Calculated properties

| Formula | Space group | Functional | Volume [Å³ per atom] |
|---|---|---|---|
| Ta4CN | P-3m1 | BEEF-vdW | 13.8 |
| Al5HfTaTi | P4/mmm | HSE06 | 16.6 |